First-principles data

r2SCAN on HSE06 geometries predicts that a vanadium substitutional on Hf in monoclinic hafnium oxide [P21/c, no. 14] (charge +2, spin 1/2, about C1 symmetry, nucleus: O with 1 V at 1.73 Å and 2 Hf at 2.25 to 2.44 Å, 2.58 Å from the atom with the most spin) (remark: a lower, rearranged state exists; in a test radical the isotropic part was over 25% off the all-electron value) has a ¹⁷O isotropic hyperfine coupling constant of -5.81 MHz and an anisotropic ¹⁷O hyperfine coupling constant b (A∥ = a + 2b) of -4.93 MHz.
r2SCAN on HSE06 geometries gives a Rh substitutional on Zr in m-zirconia (charge +2, spin 3/2, about C1 symmetry, nucleus: O with 4 Zr at 2.16 to 2.32 Å, 4.81 Å from the atom with the most spin) (remark: a lower, rearranged state exists; in a test radical the isotropic part was over 25% off the all-electron value) a ¹⁷O isotropic hyperfine coupling constant of -2.18 MHz and an anisotropic ¹⁷O hyperfine coupling constant b (A∥ = a + 2b) of -1.75 MHz.
HSE06 gives a vanadium substitutional on Ge in rutile germanium dioxide (charge -1, spin 1, about D2h symmetry, nucleus: O with 3 Ge at 1.86 to 1.93 Å, 3.46 Å from the atom with the most spin, mean of 4 alike) a ¹⁷O isotropic hyperfine coupling constant of -1.83 MHz, an anisotropic ¹⁷O hyperfine coupling constant b (A∥ = a + 2b) of -0.26 MHz, a ¹⁷O quadrupole coupling constant of 7.96 MHz, a quadrupole asymmetry parameter of 0.01, a net unpaired spin inside the atomic Voronoi polyhedron of 0.002 electrons and a p-orbital spin population in the atom's PAW sphere of 0.001 electrons.
r2SCAN on HSE06 geometries predicts that a Sr substitutional on Hf paired with a C substitutional on O in HfZrO4 (HZO) [Pc, no. 7] (polar orthorhombic phase, Hf and Zr in alternate (001) planes, charge -1, spin 1/2, on the O site with 2 Hf and 1 Zr at a mean 2.11 Å, about C1 symmetry, nucleus: O with 2 Hf at 2.16 to 2.46 Å and 2 Zr at 2.18 to 2.19 Å, 2.65 Å from the atom with the most spin) (remark: in a test radical the isotropic part was over 25% off the all-electron value) has a ¹⁷O isotropic hyperfine coupling constant of -15.5 MHz and an anisotropic ¹⁷O hyperfine coupling constant b (A∥ = a + 2b) of -4.67 MHz.
DD-PBE0 on HSE06 geometries predicts that an Os substitutional on Si in alpha-quartz silica (charge -1, spin 3/2, about C2 symmetry, nucleus: O with 2 Si at 1.61 Å, 4.44 Å from the atom with the most spin, mean of 2 alike) has a ¹⁷O isotropic hyperfine coupling constant of -0.22 MHz, an anisotropic ¹⁷O hyperfine coupling constant b (A∥ = a + 2b) of -0.15 MHz, a ¹⁷O quadrupole coupling constant of -5.58 MHz and a net unpaired spin inside the atomic Voronoi polyhedron of 0.001 electrons.
DD-PBE0 on HSE06 geometries gives a Rh substitutional on Al in sapphire (alumina) (charge +1, spin 1/2, about C1 symmetry, nucleus: O with 3 Al at 1.86 to 2.01 Å and 1 Rh at 1.95 Å, 1.95 Å from the atom with the most spin) a ¹⁷O isotropic hyperfine coupling constant of -7.05 MHz, an anisotropic ¹⁷O hyperfine coupling constant b (A∥ = a + 2b) of -10.3 MHz, a ¹⁷O quadrupole coupling constant of -5.05 MHz and a net unpaired spin inside the atomic Voronoi polyhedron of 0.049 electrons.
DD-PBE0 on HSE06 geometries gives an O vacancy in InGaZnO4 (IGZO) [P2/m, no. 10] (Ga and Zn ordered in rows, charge +1, spin 1/2, on the O site with 3 In and 1 Zn at a mean 2.12 Å, about Cs symmetry, nucleus: O with 1 Ga at 1.99 Å and 3 In at 2.18 to 2.23 Å, 2.18 Å from the atom with the most spin, mean of 2 alike) (remark: this charge is never the stable one) a ¹⁷O isotropic hyperfine coupling constant of -66.9 MHz, an anisotropic ¹⁷O hyperfine coupling constant b (A∥ = a + 2b) of -8.61 MHz, a ¹⁷O quadrupole coupling constant of -1.63 MHz and a net unpaired spin inside the atomic Voronoi polyhedron of 0.058 electrons.
DD-PBE0 on HSE06 geometries gives Cu on La's site in hexagonal La2O3 [P-3m1] (charge -1, spin 1/2, about Cs symmetry, nucleus: O with 1 Cu at 2.05 Å and 3 La at 2.35 to 2.38 Å, 2.05 Å from the atom with the most spin) a ¹⁷O isotropic hyperfine coupling constant of -42.5 MHz, an anisotropic ¹⁷O hyperfine coupling constant b (A∥ = a + 2b) of -15.2 MHz, a ¹⁷O quadrupole coupling constant of -3.26 MHz and a net unpaired spin inside the atomic Voronoi polyhedron of 0.089 electrons.
DD-PBE0 on HSE06 geometries gives Si on the Hf site paired with a B substitutional on Si in HfSiO4 (hafnium silicate) [I41/amd, no. 141] (charge -2, spin 1/2, about Cs symmetry, nucleus: O with 1 Si at 1.63 Å and 2 Hf at 2.08 to 2.34 Å, 4.71 Å from the atom with the most spin) a ¹⁷O isotropic hyperfine coupling constant of -8.16 MHz, an anisotropic ¹⁷O hyperfine coupling constant b (A∥ = a + 2b) of -1.03 MHz, a ¹⁷O quadrupole coupling constant of -2.90 MHz and a net unpaired spin inside the atomic Voronoi polyhedron of 0.006 electrons.
PBEsol on HSE06 geometries gives Pd on Zn's site in wurtzite ZnO [P63mc] (charge +1, spin 3/2, about C3v symmetry, nucleus: O with 4 Zn at 1.96 to 1.97 Å, 5.0 Å from the atom with the most spin, mean of 3 alike) a ¹⁷O isotropic hyperfine coupling constant of -0.98 MHz, an anisotropic ¹⁷O hyperfine coupling constant b (A∥ = a + 2b) of -0.64 MHz, a ¹⁷O quadrupole coupling constant of -0.21 MHz and a net unpaired spin inside the atomic Voronoi polyhedron of 0.011 electrons.
DD-PBE0 on HSE06 geometries gives Hf on In's site next to interstitial O in bixbyite In2O3 [Ia-3] (charge 0, spin 1/2, on the In site with 6 O at a mean 2.19 Å, about C1 symmetry, nucleus: O with 1 Hf at 2.07 Å, 1 O at 2.09 Å and 2 In at 2.09 to 2.19 Å, 2.09 Å from the atom with the most spin) (remark: this charge is never the stable one) a ¹⁷O isotropic hyperfine coupling constant of -75.8 MHz, an anisotropic ¹⁷O hyperfine coupling constant b (A∥ = a + 2b) of -64.7 MHz, a ¹⁷O quadrupole coupling constant of -3.83 MHz and a net unpaired spin inside the atomic Voronoi polyhedron of 0.390 electrons.
DD-PBE0 on HSE06 geometries predicts that an interstitial O atom paired with a P substitutional on C in 4H-silicon carbide (4H polytype, charge 0, spin 1/2, on the quasi-cubic site of C, about C1 symmetry, nucleus: O with 1 P at 1.56 Å and 1 Si at 1.62 Å, part of the defect, 1.62 Å from the atom with the most spin) (remark: this charge is never the stable one; probably depends on the cell's size; sensitive to the k-mesh) has a ¹⁷O isotropic hyperfine coupling constant of -47.3 MHz, an anisotropic ¹⁷O hyperfine coupling constant b (A∥ = a + 2b) of -1.03 MHz, a ¹⁷O quadrupole coupling constant of -5.30 MHz and a net unpaired spin inside the atomic Voronoi polyhedron of 0.017 electrons.
DD-PBE0 on HSE06 geometries predicts that a Bi substitutional on Ti in anatase titanium dioxide [I41/amd, no. 141] (charge 0, spin 1/2, about D2d symmetry, nucleus: O with 3 Ti at 1.88 to 2.04 Å, 4.35 Å from the atom with the most spin, mean of 4 alike) (remark: this charge is never the stable one) has a ¹⁷O isotropic hyperfine coupling constant of -5.07 MHz, an anisotropic ¹⁷O hyperfine coupling constant b (A∥ = a + 2b) of -2.42 MHz, a ¹⁷O quadrupole coupling constant of -1.22 MHz and a net unpaired spin inside the atomic Voronoi polyhedron of 0.014 electrons.
r2SCAN on HSE06 geometries gives a Ru substitutional on Ti in tetragonal strontium titanate (charge +2, spin 1, about C1 symmetry, nucleus: O with 1 Ru at 1.88 Å, 1 Ti at 2.12 Å and 2 Sr at 2.70 to 2.73 Å, 1.88 Å from the atom with the most spin) (remark: some of the distortion may be the host's own; in a test radical the isotropic part was over 25% off the all-electron value) a ¹⁷O isotropic hyperfine coupling constant of -5.66 MHz and an anisotropic ¹⁷O hyperfine coupling constant b (A∥ = a + 2b) of -8.82 MHz.
DD-PBE0 on HSE06 geometries gives a Hf substitutional on Y paired with a Ca substitutional on Y in bixbyite yttrium oxide (charge -1, spin 1/2, on the Y site with 6 O at a mean 2.28 Å and the Y site with 6 O at a mean 2.28 Å, about C1 symmetry, nucleus: O with 4 Y at 2.22 to 2.28 Å, 4.15 Å from the atom with the most spin) a ¹⁷O isotropic hyperfine coupling constant of -16.6 MHz, an anisotropic ¹⁷O hyperfine coupling constant b (A∥ = a + 2b) of -3.64 MHz, a ¹⁷O quadrupole coupling constant of -0.89 MHz and a net unpaired spin inside the atomic Voronoi polyhedron of 0.068 electrons.
HSE06 predicts that Ca on Ga's site next to N on O's site in β-Ga2O3 [C2/m] (charge +3, spin 1/2, on the O site with 3 Ga at a mean 1.91 Å and the Ga site with 6 O at a mean 2.00 Å, about C1 symmetry, nucleus: O with 1 N at 1.33 Å and 1 Ga at 2.02 Å, 1.33 Å from the atom with the most spin) has a ¹⁷O isotropic hyperfine coupling constant of -16.9 MHz, an anisotropic ¹⁷O hyperfine coupling constant b (A∥ = a + 2b) of -29.4 MHz, a ¹⁷O quadrupole coupling constant of -11.5 MHz, a quadrupole asymmetry parameter of 0.62, a net unpaired spin inside the atomic Voronoi polyhedron of 0.156 electrons and a l = 0 projected spin population in the atom's PAW sphere of 0.003 electrons.